formula  space group  case  theory  result
Cu3V  Pm-3m, cubic  -  r²SCAN+SOC  density of states within about 0.2 eV of the Fermi level 0.519 states/eV per atom; largest spin moment on one atom 2.349 μB; largest orbital moment on one atom, in size 0.012 μB
AuAg  R-3m  -  DFT-r2SCAN  density of states within about 0.2 eV of the Fermi level 0.263 states/eV per atom; mean Fermi velocity 14.07 10⁵ m/s; shear modulus (Hill average) 26.93 GPa; Young's modulus (Hill average) 75.51 GPa; Poisson's ratio (Hill average) 0.402; longitudinal speed of sound in a polycrystal 3.364 km/s
PbZnCu2S2Se2  Fmm2, orthorhombic  -  MN15-L  density of states within about 0.2 eV of the Fermi level 0.242 states/eV per atom
TiW2SiC4  P3m1, trigonal  +1% biaxial strain in the (0001) plane  DFT (LDA)  density of states within about 0.2 eV of the Fermi level 0.485 states/eV per atom
InB4N2As3  R3m, rhombohedral  -  revTPSS  density of states within about 0.2 eV of the Fermi level 0.133 states/eV per atom
Al5Cu3  P-6m2, hexagonal  -  optB86b-vdW  density of states within about 0.2 eV of the Fermi level 0.279 states/eV per atom
Ta2SrBaO6  P4/mmm, tetragonal  +2.4% shear strain between [001] and [110]  vdW-DF2  density of states within about 0.2 eV of the Fermi level 0.282 states/eV per atom; energy relative to the unstrained cell 1.548 meV/atom; shear stress 1.460 GPa
NbIrCo  P63/mmc  +3.6% uniaxial strain along [11-20], other dimensions held  MS-PBEl  density of states within about 0.2 eV of the Fermi level 0.777 states/eV per atom; energy relative to the unstrained cell 24.29 meV/atom; uniaxial stress, positive in tension 15.40 GPa